First-principles data

| Formula | System | Theory | Remark | Result |
|---|---|---|---|---|
| non-ferroelectric orthorhombic HfO₂ with Pbcn symmetry | cell relaxed to zero stress | r2SCAN+rVV10 | - | average Bader charge per Hf atom 2.74 e; average Bader charge per O atom -1.37 e |
| orthorhombic (oIII, Pca2_1) HfO₂ with 1.56% of its oxygen sites left vacant without charge compensation | (001) film, biaxial misfit strain -2%, Hf₃₂O₆₃ computational cell | r2SCAN+rVV10 | - | average Bader charge per Hf atom 2.69 e; average Bader charge per O atom -1.36 e |
| polar orthorhombic (Pca21) HfO₂ with N on 3.12% of the anion sites and compensating vacancies on 1.56% of the O sites | (111) film, biaxial misfit strain +2%, Hf₃₂O₆₁N₂ computational cell | r2SCAN+rVV10 | - | average Bader charge per Hf atom 2.72 e; average Bader charge per O atom -1.37 e; average Bader charge per N atom -1.74 e |
| polar orthorhombic (Pca21) Hf₀.₅Zr₀.₅O₂ with N on 9.38% of the anion sites and compensating vacancies on 4.69% of the O sites | unstressed, disorder represented by a single Hf₁₆Zr₁₆O₅₅N₆ quasirandom cell | r2SCAN+rVV10 | a more distorted form of the stress-free polar phase is lower | average Bader charge per Hf atom 2.70 e; average Bader charge per Zr atom 2.63 e; average Bader charge per O atom -1.36 e; average Bader charge per N atom -1.74 e |
| P21/c monoclinic phase of Hf₀.₅Zr₀.₅O₂ with N dopants at 3.12% of anion sites and charge-neutralizing O vacancies at 1.56% of sites | in-plane cell vectors of the polar phase's (001) plane scaled by 0% biaxial strain, own orientation of lowest energy, one special quasi-random Hf₁₆Zr₁₆O₆₁N₂ cell | r2SCAN+rVV10 | - | average Bader charge per Hf atom 2.70 e; average Bader charge per Zr atom 2.67 e; average Bader charge per O atom -1.35 e; average Bader charge per N atom -1.73 e |
| t-phase Hf₀.₅Zr₀.₅O₂ (space group P42/nmc) | in-plane cell vectors of the polar phase's (001) plane scaled by -2% biaxial strain, own orientation of lowest energy, one special quasi-random Hf₁₆Zr₁₆O₆₄ cell | r2SCAN+rVV10 | - | average Bader charge per Hf atom 2.74 e; average Bader charge per Zr atom 2.70 e; average Bader charge per O atom -1.36 e |
| antipolar Pbca-HfO₂ with 3.12% O-site vacancies that are not charge-compensated | in its most stable orientation for a coherent match to the (001) plane of the polar polymorph under 0% biaxial strain, Hf₃₂O₆₂ supercell | r2SCAN+rVV10 | - | average Bader charge per Hf atom 2.65 e; average Bader charge per O atom -1.37 e |
| orthorhombic (oIII, Pca2_1) Hf₀.₇₅Zr₀.₂₅O₂ with 1.56% of its oxygen sites left vacant without charge compensation | unstressed, disorder represented by a single Hf₂₄Zr₈O₆₃ quasirandom cell | r2SCAN+rVV10 | - | average Bader charge per Hf atom 2.73 e; average Bader charge per Zr atom 2.55 e; average Bader charge per O atom -1.36 e |
| P21/c monoclinic phase of HfO₂ with N dopants at 6.25% of anion sites and charge-neutralizing O vacancies at 3.12% of sites | no external stress, supercell composition Hf₃₂O₅₈N₄ | r2SCAN+rVV10 | - | average Bader charge per Hf atom 2.69 e; average Bader charge per O atom -1.36 e; average Bader charge per N atom -1.76 e |
| antipolar Pbca-Hf₀.₂₅Zr₀.₇₅O₂ with 4.69% O-site vacancies that are not charge-compensated | unstressed, disorder represented by a single Zr₂₄Hf₈O₆₁ quasirandom cell | r2SCAN+rVV10 | - | average Bader charge per Hf atom 2.73 e; average Bader charge per Zr atom 2.53 e; average Bader charge per O atom -1.35 e |
| orthorhombic (oIII, Pca2_1) Hf₀.₅Zr₀.₅O₂ with 4.69% of its oxygen sites left vacant without charge compensation | unstressed, disorder represented by a single Hf₁₆Zr₁₆O₆₁ quasirandom cell | r2SCAN+rVV10 | - | average Bader charge per Hf atom 2.70 e; average Bader charge per Zr atom 2.49 e; average Bader charge per O atom -1.36 e |
| Hf₀.₅Zr₀.₅O₂ in the tetragonal P42/nmc phase with 6.25% anion-site N substitution and compensating vacancies on 3.12% of the O sites | unstressed, disorder represented by a single Hf₁₆Zr₁₆O₅₈N₄ quasirandom cell | r2SCAN+rVV10 | - | average Bader charge per Hf atom 2.72 e; average Bader charge per Zr atom 2.66 e; average Bader charge per O atom -1.36 e; average Bader charge per N atom -1.77 e |
| monoclinic P21/c phase of Hf₀.₇₅Zr₀.₂₅O₂ with 4.69% uncompensated vacancies on the O sublattice | unstressed, disorder represented by a single Hf₂₄Zr₈O₆₁ quasirandom cell | r2SCAN+rVV10 | - | average Bader charge per Hf atom 2.68 e; average Bader charge per Zr atom 2.34 e; average Bader charge per O atom -1.36 e |
| non-polar orthorhombic (Pbcn) HfO2 with uncompensated vacancies on 1.56% of the O sites | no external stress, supercell composition Hf₃₂O₆₃ | r2SCAN+rVV10 | - | average Bader charge per Hf atom 2.70 e; average Bader charge per O atom -1.37 e |
| non-polar orthorhombic (Pbcn) HfO2 with uncompensated vacancies on 3.12% of the O sites | stress-free, Hf32O62 cell | r2SCAN+rVV10 | - | average Bader charge per Hf atom 2.66 e; average Bader charge per O atom -1.37 e |
| orthorhombic (oIII, Pca2_1) HfO₂ with 6.25% of its oxygen sites left vacant without charge compensation | no external stress, supercell composition Hf₃₂O₆₀ | r2SCAN+rVV10 | - | average Bader charge per Hf atom 2.57 e; average Bader charge per O atom -1.37 e |